Within PW91, the (11-20) surface of B2NP in R3m (13.0 Å film) is found to have a WF of 4.50 eV.